When Si-site Rh impurity at the 90-degree Shockley partial dislocation in Si (space group Fd3̄m) (Burgers vector 1/6⟨112⟩, line along ⟨110⟩, glide plane (111), core structure: glide set, with the double-period reconstruction, one defect per 15.4 Å of line) is calculated with DFT (r2SCAN) (remark: this method missed its lab check), the binding energy to the dislocation (positive if they attract, Fermi level at mid-gap, charge -1 at the core and +1 in the bulk) is 0.84 eV, the binding energy to the dislocation (positive if they attract, charge 0) is 0.64 eV and the binding energy to the dislocation (positive if they attract, charge -1) is 1.22 eV.